formula & system & method & remark & result \\
\hline
surface reaction PF(ads) → F(ads) + P(ads) on Al/Co-terminated CoAl(110) & - & RPBE//rev-vdW-DF2 & not checked against measurements & energy of reaction with all species adsorbed separately -0.32 eV \\
adsorbed-state conversion of Ti(NH)Br into Ti(HBr)N on (100)-oriented TiN with nitrogen/titanium surface termination & - & r²SCAN+rVV10//rev-vdW-DF2 & this method puts whole depositions too far uphill & energy of reaction with all species adsorbed separately 3.37 eV \\
α-cristobalite SiO₂(101) surface with 4.9 single silanol groups/nm² & reaction O-SiI3* + H → O-SiI2* + HI (ligand's removal by a hydrogen atom; following O-H* + SiI4 → O-SiI3* + HI; the grafted Si is bonded to one O of the surface), calculated in a cell of 1.63 square nanometers & HSE06-D3(BJ)//r²SCAN+rVV10 with a ωB97M-V cluster correction & not checked against measurements & final-state energy with the by-product desorbed, referenced to the isolated reactants -0.02 eV; energy change on going from infinitely separated reactants to surface-bound products, before any desorb -0.44 eV; desorption energy of the gas-phase product 0.42 eV \\
Al(C₂H₅)I₂_ads → Al(C₂H₅)I_ads + I_ads on aluminum-terminated Al₃Ta(110) & - & RPBE//rev-vdW-DF2 & this method puts whole depositions too far uphill & energy of reaction with all species adsorbed separately 0.11 eV \\
CH₃* → CH₂* + H* step on the Si-terminated RhSi(011) slab (MnP prototype, axes b < a < c) & - & r²SCAN+rVV10//rev-vdW-DF2 & not checked against measurements & energy of reaction with all species adsorbed separately 0.81 eV \\
reaction Ir(cod)(Cp)* + O* → Ir(cyclo[CCHCHCHCH])(cod)* + OH* on Ir(111) & cod: 1,5-cyclooctadiene & optB88-vdW//rev-vdW-DF2 & this method puts whole depositions too far uphill & energy of reaction with all species adsorbed separately -2.40 eV \\
reaction cyclo[C(CH3)CH2CH2CHCH]* → MeCpH* + H* on Rh(111) & MeCpH: 1-methylcyclopentadiene & optB88-vdW//rev-vdW-DF2 & not checked against measurements & energy of reaction with all species adsorbed separately -0.36 eV \\
the reaction CHCHCC* → C2H2* + C2* on Mo(110) & - & RPBE//rev-vdW-DF2 & not checked against measurements & energy of reaction with all species adsorbed separately -1.10 eV \\
AlH₃Br_ads → AlH₃_ads + Br_ads on aluminum-terminated Al₃Ti(110) & - & RPBE//rev-vdW-DF2 & this method puts whole depositions too far uphill & energy of reaction with all species adsorbed separately 0.02 eV \\
the reaction Ru(cyclo[C(CHCH3)CHCHCHCH])* → Ru* + cyclo[C(CHCH3)CHCHCHCH]* on Ru/Si-terminated CsCl-type RuSi(110) & - & optB88-vdW//rev-vdW-DF2 & this method puts whole depositions too far uphill & energy of reaction with all species adsorbed separately 1.38 eV \\
reaction Nb(Cp)* → Nb* + (Cp)* on Si-terminated NbSi2(10-12) & - & optB88-vdW//rev-vdW-DF2 & this method puts whole depositions too far uphill; the surface itself rearranges & energy of reaction with all species adsorbed separately 2.10 eV \\
the reaction RhCl3* + Al* → RhCl2* + AlCl* on Al/Rh-terminated RhAl(110) & - & RPBE//rev-vdW-DF2 & this method puts whole depositions too far uphill & energy of reaction with all species adsorbed separately -2.14 eV \\
Si(100)-(2×1):H with one H per dimer atom & reaction SiCl4 → SiCl3* + Cl* (opening one of the surface's Si-Si bonds), cell footprint 1.18 nm² & ωB97M-V//r²SCAN+rVV10 & not checked against measurements; other bonds change too & final-state energy with products adsorbed, relative to reactants at infinite separation -0.31 eV \\
amorphous WO3 with 4.1 OH per nm² (a model of tungsten's native oxide) & reaction O-H* + MoO2Br2 → O-MoO2Br* + HBr, 1.46 nm² cell & rev-vdW-DF2//r²SCAN+rVV10 & not checked against measurements; one patch of a glass that a learned potential made & final-state energy with products adsorbed, relative to reactants at infinite separation -0.21 eV; ΔE_r for non-interacting reactants going to non-interacting products 0.00 eV; desorption energy of the gaseous by-product 0.21 eV \\
N₂H₄* + O* → NH₂NH* + OH* step on the (110) surface of W & - & r²SCAN+rVV10//rev-vdW-DF2 & not checked against measurements & energy of reaction with all species adsorbed separately -0.08 eV \\
otherwise H-covered 4H-SiC(0001) & reaction Br* + H* → HBr(g) (recombinative desorption) at two neighbouring top atoms (Si-Br and Si-H), 0.98 nm² cell & r²SCAN+rVV10 & not checked against measurements & E(separated products) − E(initial state) 4.16 eV \\